Computed values

ZnCd7S2Se4Te2 (space group Imm2); DFT (PBEsol); energy of mixing ΔE_mix (reference states: Cd4SSe2Te and Zn4SSe2Te, both in space group Amm2): 20.32 meV per atom
monoclinic Zn5Cd3S2Se4Te2 (space group #8); vdW-DF3-opt1 (remark: doubtful: it includes the strain energy of another functional's geometry); energy of mixing ΔE_mix (reference states: Cd4SSe2Te and Zn4SSe2Te, both in space group Amm2): 17.06 meV per atom